First-principles data

revPBE predicts that a neutral Si vacancy (V_Si) (site 2 of 11) in Si₁₁C (Cm, #8) (calculated in a cell of 36 atoms) has an electronic density of states near the Fermi level (within about 0.4 eV) of 0.138 states/eV per atom.
PBE predicts that Pt₅CdAs (P4/mmm, #123) has an a-axis lattice constant of 4.018 angstrom and a length of lattice vector c of 7.284 angstrom.
LDA gives YSc₃AlN₅ (Cm, #8) (remark: doubtful: the gap is so narrow that the bands may be crossed or inverted) a theoretical band-gap energy of 0.10 eV.
LDA gives NaLiNb2O6 (R3) a theoretical maximum bandgap in the neighbourhood of the Fermi energy of 3.175 eV and a theoretical energy gap between occupied and unoccupied states of 3.175 eV.
PBEsol predicts that Ga2AlPAs2 (Imm2) has an a-axis lattice constant of 3.958 angstrom, a lattice parameter b of 11.87 angstrom, a length of lattice vector c of 5.590 angstrom, a crystallographic density Dx of 4.392 g/cm^3, an average distance from each atom to its closest neighbor of 2.393 angstrom and a smallest interatomic separation of 2.362 angstrom.
HSE06 predicts that BaSrHfTiO₆ (F4̄3m, #216) (remark: doubtful: it includes the strain energy of another functional's geometry) has a mixing energy relative to BaSrTi₂O₆ and BaSrHf₂O₆ in the R3m structure of 3.573 meV/atom.
PET-OMat-S+D3(BJ) (machine-learned potential) predicts that HfZrSn₂S₈ (Pm, #6) has a formation enthalpy of -1.09 eV/atom.
PET-MAD-S 1.6 (machine-learned potential) predicts that the (110) B2 IrAl surface (slab thickness = 8.5 Å) has a specific surface energy of 2.25 J/m².
PET-OMat-S (machine-learned potential) predicts that chalcopyrite CdSnAs₂ has a cell volume per atom of 29.6 A^3/atom.
PBE gives Al2Ga2P3As (Cm) a theoretical band-gap energy of 1.58 eV.
MACE-MPA-0 (machine-learned potential) predicts that a substitutional Br impurity at the Cl site (Br_Cl) in LiCl (P3m1, #156) (1/18 substitution) has a substitution energy E_sub of 0.51 eV.
LDA predicts that the (010) Cd₃SSeTe surface (Cm, #8) (slab thickness = 4.4 Å) has an EA of 3.91 eV.
LDA gives a neutral Ge vacancy (next to 1 C) in Ge3Si3C2 (R3m) (32-atom cell, from the pure elements) (remark: doubtful: it includes the strain energy of another functional's geometry) an energy of formation of 0.12 eV.
PBE+D3(BJ) gives a sheet of VSnSe4 (P2/m) (1 layer) a formation enthalpy of -0.34 eV/atom.
rev-vdW-DF2 gives an ultrathin sheet of CdSnS₂ (R3m, #160) (1L) a cleaving energy of 0.30 J/m².
PBE gives RuPdSi4 (R-3m) (remark: doubtful) an electronic density of states near the Fermi level (within about 0.4 eV) of 0.362 states/eV per atom.